With PBEsol, we obtain for MgZrAuAg [F-43m] (remark: without LO-TO splitting) a highest-frequency Γ mode without LO–TO splitting of 242 cm⁻¹.